Simulation summary

Al2GaCu9 (P4/mmm)
functional: r2SCAN
field gradient Vzz (Al): 0.10 ×10²¹ V/m²
field gradient's asymmetry (Al): 0.00
quadrupole coupling size (Al): 0.345 MHz
highest NQR line (Al): 0.103 MHz

InZn2Ti5 (I4/mmm)
functional: r2SCAN
field gradient Vzz (Zn): -4.42 ×10²¹ V/m²
field gradient's asymmetry (Zn): 0.00
quadrupole coupling size (Zn): 13.0 MHz
highest NQR line (Zn): 3.91 MHz
field gradient Vzz (In): 2.40 ×10²¹ V/m²
field gradient's asymmetry (In): 0.00

NpRbH2Br8 (P-1)
functional: r2SCAN+rVV10
field gradient Vzz (Rb): -3.55 ×10²¹ V/m²
field gradient's asymmetry (Rb): 0.72
quadrupole coupling size (Rb): 11.5 MHz
highest NQR line (Rb): 6.20 MHz
field gradient Vzz (H): 1.80 ×10²¹ V/m²
field gradient's asymmetry (H): 0.01

V2CaO4 (C222_1)
functional: r2SCAN+U
field gradient Vzz (Ca): 2.34 ×10²¹ V/m²
field gradient's asymmetry (Ca): 0.09
quadrupole coupling size (Ca): 2.31 MHz
highest NQR line (Ca): 0.495 MHz
field gradient Vzz (V): 5.81 ×10²¹ V/m²
field gradient's asymmetry (V): 0.74

ordered Hf0.5Zr0.5Co (Cmcm)
functional: r2SCAN
field gradient Vzz (Hf): -0.55 ×10²¹ V/m²
field gradient's asymmetry (Hf): 0.29
quadrupole coupling size (Hf): 45.0 MHz
highest NQR line (Hf): 9.56 MHz
field gradient Vzz (Zr): 0.24 ×10²¹ V/m²
field gradient's asymmetry (Zr): 0.71

TiPS (Immm)
functional: r2SCAN
field gradient Vzz (Ti): -1.37 ×10²¹ V/m²
field gradient's asymmetry (Ti): 0.16
quadrupole coupling size (Ti): 8.16 MHz
highest NQR line (Ti): 1.74 MHz
field gradient Vzz (P): 6.97 ×10²¹ V/m²
field gradient's asymmetry (P): 0.50

Rb4CePa3S12 (Im-3m)
functional: r2SCAN+rVV10
field gradient Vzz (Rb): -0.01 ×10²¹ V/m²
field gradient Vzz (Ce): 0.00 ×10²¹ V/m²

Y6Si2SbSe3 (C2/m)
functional: r2SCAN+rVV10
field gradient Vzz (Si): 0.25 ×10²¹ V/m²
field gradient's asymmetry (Si): 0.36
field gradient Vzz (Sb): 1.73 ×10²¹ V/m²
field gradient's asymmetry (Sb): 0.01
quadrupole coupling size (Sb): 22.7 MHz
highest NQR line (Sb): 6.81 MHz

AuPdSb (I4mm)
functional: r2SCAN
field gradient Vzz (Pd): -3.11 ×10²¹ V/m²
field gradient's asymmetry (Pd): 0.00
quadrupole coupling size (Pd): 49.7 MHz
highest NQR line (Pd): 14.9 MHz
field gradient Vzz (Sb): -10.9 ×10²¹ V/m²
field gradient's asymmetry (Sb): 0.00

Sc3Ru4Al (Pmmm)
functional: r2SCAN
field gradient Vzz (Al): 0.69 ×10²¹ V/m²
field gradient's asymmetry (Al): 0.33
quadrupole coupling size (Al): 2.46 MHz
highest NQR line (Al): 0.723 MHz

HfBaN2 (P4/nmm)
functional: r2SCAN
field gradient Vzz (Ba): 10.3 ×10²¹ V/m²
field gradient's asymmetry (Ba): 0.00
quadrupole coupling size (Ba): 58.9 MHz
highest NQR line (Ba): 29.4 MHz
field gradient Vzz (Hf): 7.12 ×10²¹ V/m²
field gradient's asymmetry (Hf): 0.00

HfZrTiRh (Imm2)
functional: r2SCAN
field gradient Vzz (Hf): -6.57 ×10²¹ V/m²
field gradient's asymmetry (Hf): 0.49
quadrupole coupling size (Hf): 536 MHz
highest NQR line (Hf): 112 MHz
field gradient Vzz (Zr): 7.58 ×10²¹ V/m²
field gradient's asymmetry (Zr): 0.15